{"formula": "V4Co5Bi5", "sg": "#82", "case": "in the unit cell of V4Co5Sb5", "xc": "DFT-r2SCAN", "mean electron effective mass [electron masses]": 1.28}
{"formula": "Rh2CoBi", "sg": "#139", "xc": "SevenNet-l3i5 (machine-learned potential)", "remark": "without LO-TO splitting", "highest zone-center phonon frequency [cm⁻¹]": 164}
{"formula": "In3BN2P2", "sg": "P3m1", "case": "-1.2% biaxial strain in the (0001) plane", "xc": "MS1", "volume [Å³ per atom]": 16.9}
{"formula": "SrO2", "sg": "#62", "case": "under biaxial strain of +0.8% in the (001) plane", "xc": "DFT-HSE06", "reflectance at 589 nm [%]": 6.311, "refractive index at 589 nm": 1.671, "extinction coefficient at 589 nm": 0.000, "refractive index at 193 nm": 1.855, "extinction coefficient at 193 nm": 0.154}